{"formula": "MnRe₃Ga₄Si₄", "sg": "I4mm, tetragonal", "xc": "PET-MAD-S 1.6 (machine-learned potential)", "remark": "without LO-TO splitting", "highest zone-center phonon [cm-1]": 438}
{"formula": "Mo₂CSi", "sg": "P6₃/mmc, hexagonal", "xc": "HSE", "computed band gap [eV]": 0.00}
{"formula": "V₂Ga", "sg": "I4/mmm, tetragonal", "xc": "PBEsol+DMFT", "largest lasting moment of a d shell in the paramagnet [μB]": 0.291, "largest instantaneous moment of a d shell [μB]": 1.905, "mass enhancement of the quasiparticles": 1.351}
{"formula": "LiTaOsSi", "sg": "F4̄3m, cubic", "xc": "WC", "lowest optical phonon at the zone centre (negative if imaginary) [cm⁻¹]": 187.5}